{"compound": "P-4m2 GaAlAs2 with 6.8×10²⁰ Zn atoms/cm³ occupying 6.25% of the Ga positions", "system": "ordered alloy phase, periodic dopants in the neutral charge state, undoped r2SCAN lattice vectors, spin-orbit effects omitted", "method": "LAK on r2SCAN geometries", "remark": "not checked against measurements", "undoped-host Γ-valley offset EΓ − Ec [eV]": 0.143, "change in Γ-valley energy upon doping, measured from the conduction band edge [eV]": 0.019, "conduction valley energy at k = 0.94·M (from Γ) relative to the CBM in the undoped host [eV]": 0.248, "doping-induced change in the separation from the CB minimum of the conduction valley at 0.94 along Γ→M [eV]": 0.002}